First-principles data

Au2Be in I4/mmm was studied in RPBE (remark: not checked against measurements), where its λ_ep equals 0.525, its λ_tr (∥ a) equals 0.541, its transport electron-phonon coupling constant λ_tr along c equals 0.559 and its logarithmic mean phonon energy, ω_log equals 10.2 meV. The O–O complex (Oᵢ–Oᵢ) in cubic In₂O₃ (energetically preferred configuration in each charge state) was studied in DFT-HSE06 (remark: not checked against measurements), where its relaxation volume in charge state +1 with the Fermi level at the valence band maximum equals 18.2 Å³ and its ΔV_rel (q = +1, E_F = E_C) equals 24.1 Å³. Within HSE06-D3(BJ)//r2SCAN+rVV10, the reaction Cl* + H* → HCl(g) (recombinative desorption) at the two atoms of one dimer (Si-Cl and Si-H) on otherwise H-covered Si(001)-2×1 under −1.5% in-plane strain (A = 2.29 nm² per surface cell) (remark: r2SCAN+rVV10 missed its lab check on barriers; the saddle may be that of another motion) is found to have an E_act of 2.72 eV, an E_a,rev (from adsorbed products) of 0.01 eV and a max(E_j − E_i) over all states i and later states j of the reaction path, including the desorbed state of 3.03 eV. An O atom (bonded to 1 Ga and 2 Zn; 3.50 Å from the defect) at interstitial H (charge +1; as a hydroxyl; nearest metals Zn at 2.3 Å, Ga at 2.4 Å, Zn at 2.6 Å, Zn at 2.8 Å and Ga at 3.1 Å) in amorphous Ga-Zn-O with Ga:Zn = 2:1 was studied in HSE06 on r2SCAN geometries (remark: such values missed their lab check; a learned potential made the glass; the sign means little, as η is near 1), where its ¹⁷O quadrupole coupling C_Q (eQV_zz/h) equals -3.61 MHz. Within HSE06 on r2SCAN geometries, an O atom (bonded to 4 Zn; 2.51 Å from the defect) at an O vacancy holding two H (charge 0; as two H on metals; the missing O was bonded to 1 Ga and 3 Zn; nearest metals Ga at 1.9 Å, Zn at 2.0 Å, Zn at 2.0 Å, Zn at 2.3 Å and Ga at 3.4 Å) in amorphous 1:3:6 indium-gallium-zinc oxide (remark: such values missed their lab check; a learned potential made the glass) is found to have a ¹⁷O quadrupole coupling C_Q (eQV_zz/h) of -3.12 MHz. SbO⁺ → O⁺ + Sb (gas phase) was studied in ωB97M-V//ωB97X-D3(BJ) (remark: not checked against measurements), where its dissociation energy at 0 K equals 9.76 eV. the gas-phase dissociative ionization e⁻ + In(hmds) → In⁺ + hmds + 2 e⁻ (hmds: bis(trimethylsilyl)amido) was studied in r2SCAN-D4//ωB97X-D3(BJ) (remark: not checked against measurements), where its thermodynamic threshold energy at 0 K equals 9.27 eV. Within B2GP-PLYP-D3(BJ)//ωB97X-D3(BJ), the gas-phase dissociation GaBr3(OMe2) → GaBr3 + Me2O (remark: not checked against measurements) is found to have a 0 K bond dissociation energy of 1.04 eV. Within HSE06 on r2SCAN geometries, an O atom (of a hydroxyl; neighbours Zn at 2.12 Å (which has 5 O), Zn at 2.14 Å (4 O), In at 2.25 Å (5 O); H at 0.972 Å; 0.97 Å from the defect) at an O vacancy holding two H (charge +2; as one H on metal and a hydroxyl; the missing O was bonded to 1 In and 3 Zn; nearest metals Zn at 2.0 Å, Zn at 2.3 Å, Zn at 2.4 Å, In at 2.4 Å and Zn at 3.2 Å) in amorphous In-Zn-O with In:Zn = 1:3 (remark: such values missed their lab check; a learned potential made the glass) is found to have a ¹⁷O quadrupole coupling C_Q (eQV_zz/h) of -5.50 MHz and an electric field gradient asymmetry parameter of 0.82. Within r2SCAN on HSE06 geometries, a substitutional Cu impurity at the Zr site in baddeleyite (O₂Zr) (charge -2, spin 1/2, about C1 symmetry, nucleus: Zr with 7 O at 1.99 to 2.29 Å, 3.75 Å from the atom with the most spin) (remark: hardly checked against measurements for such a metal; the isotropic part is numerically unsure by about 3 MHz; the isotropic part lacks core polarization; in a test radical the isotropic part was over 25% off the all-electron value) is found to have an a_iso(⁹¹Zr) of -5.08 MHz. Within PBE0-D4//rev-vdW-DF2, gaseous Zn2(C10H24N3O)2(Et)2 in the saturated vapor over solid Zn2(C10H24N3O)2(Et)2 (C10H24N3O has SMILES CN(C)CC([O-])(CN(C)C)CN(C)C) (molecular crystal, space group P-1, 1 formula unit per primitive cell) (remark: the same calculation in rev-vdW-DF2 missed its lab check on differences between like compounds; melting and decomposition are ignored; this method overstates metal-organics' vapor pressures, on average over tenfold) is found to have a mole fraction at the temperature giving a vapor pressure of 1 Torr of 0.22. Within B2GP-PLYP-D3(BJ)//ωB97X-D3(BJ), the gas-phase dissociative electron attachment e⁻ + Se(SiMe3)Cl → Se(SiMe3) + Cl⁻ (remark: not checked against measurements) is found to have a thermodynamic threshold energy at 0 K of -0.94 eV.